Q: What does DFT (r2SCAN) give for V3WSi2 (Fmm2)?
A: The volume per atom is 13 Å3/atom.

Q: What does DFT-PBEsol give for Ba2 K1 O5 Sb1 (No. 71) (remark: without LO-TO splitting)?
A: The ω_max(Γ) is 599 cm^-1.

Q: What does AM05 give for Be4 O1 Se3 (No. 38) (remark: doubtful)?
A: The ε∞ (isotropic average) is 5.747 and the directionally averaged long-wavelength refractive index is 2.397.

Q: What does DFT (LDA) give for ScPtPdIn (F-43m) (-1.2% biaxial strain in the (111) plane)?
A: The density of states within about 0.2 eV of the Fermi energy is 0.477 states/eV per atom and the avg. Fermi velocity vF is 6.592 10⁵ m/s.

Q: What does DFT-PBEsol give for Be1 Li1 O4 V1 (No. 82) (biaxially strained by +1.5% in the (100) plane)?
A: The strain energy per atom is 1.834 meV atom⁻¹ and the ⟨σ∥⟩ (tension positive) is 1.755 GPa.

Task: estimate the hybrid DFT (HSE06) result for Cs1 Li1 O4 S1 (No. 216).
Answer: theoretical band gap 7.1 eV

Task: estimate the rVV10 result for Ta3NbCo4Ge4 (P-43m) (+0.5% uniaxial strain along [110]).
Answer: volume per atom 16 Å3/atom

Q: What does DFT-PBEsol give for Ba4 O5 Pb1 (No. 79) (remark: without LO-TO splitting)?
A: The ω_max(Γ) is 375 cm^-1.